Computed values

PtCo2PdNi4 [Pmmm] by DFT-r2SCAN (remark: doubtful: the cells may be in different spin or electronic states, so their differences needn't come from the stated change) -> density of states within about 0.2 eV of the Fermi energy 0.926 states/eV per atom, spin polarization ratio near the Fermi energy -71.85 %, maximum atom-resolved spin moment 2.005 μ_B
C12H14N4O2 [P2_1/c], at 4.5 GPa by r2SCAN+D3(BJ) (remark: doubtful) -> direction-averaged hole mass mh (harmonic mean) 5.820 mₑ
C3H12AlN [R3m], at 1 GPa by HISS (remark: doubtful) -> direction-averaged hole mass mh (harmonic mean) 3.368 mₑ
Ba2PtCuSb2 [P-6m2] by DFT-r2SCAN -> formation energy per atom -0.98 eV per atom
YSe2 [P4_2/mnm] by MACE-MPA-0 (machine-learned potential) -> formation energy per atom -1.25 eV per atom
Ca3Al3Sn2SbO14 [P321] by DFT-PBEsol -> direction-averaged hole mass mh (harmonic mean) 3.060 mₑ
Cr3Pd [Pm-3n] by DFT-PBEsol -> Hill shear modulus 68.46 GPa, E_VRH 188.8 GPa, elastic stiffness constant C11 432.8 GPa, elastic stiffness constant C12 174.4 GPa, elastic stiffness constant C44 43.46 GPa, polycrystalline Poisson's ratio ν (Hill average) 0.379
Fe9Ge [C2/m], spins ferromagnetic by DFT-r2SCAN -> magnetic moment per atom 2.24 Bohr magnetons per atom
CaPt2Au4 [I4/mmm] by DFT-HSE06 -> density of states within about 0.2 eV of the Fermi energy 0.292 states/eV per atom
MnFe6 [C2/m] by MEAM (force field) (remark: not the ground state) -> mean atomic volume 11.9 Å³ per atom
GaAsO3 [R3m] by DFT (LDA) -> electron effective mass m* 0.37 mₑ
CrIr3 [Pm-3m] by DFT-r2SCAN -> magnetic moment per atom 0.35 Bohr magnetons per atom
Pt4S [P-42_1c] by DFT-r2SCAN -> a-axis length 5.149 angstrom, cell length c 5.779 angstrom, ρ_calc 17.61 g cm⁻³, mean nearest-neighbour (NN) spacing 2.324 angstrom, smallest first-neighbour distance of sulfur 2.324 angstrom, largest S–ligand distance in the first coordination shell 2.611 angstrom
Ag4Zn2SnSiO8 [P1] by DFT-HSE06 -> a-axis length 5.570 angstrom, lattice parameter b 5.682 angstrom, cell length c 7.180 angstrom, ρ_calc 6.117 g cm⁻³, mean nearest-neighbour (NN) spacing 1.956 angstrom, smallest first-neighbour distance of tin 1.944 angstrom
Pb2CoVO6 [Fm-3m], on the lattice of Pb2CoNbO6 by DFT-PBEsol -> density of states within about 0.2 eV of the Fermi energy 0.563 states/eV per atom, spin polarization ratio near the Fermi energy -42.67 %, maximum atom-resolved spin moment 1.969 μ_B
Mn2Ni2PdCu [P4/mmm] by PET-OMat-S (machine-learned potential) -> configurational energy relative to the ordered I4/mmm structure containing 67% unlike pairs -16.79 meV atom⁻¹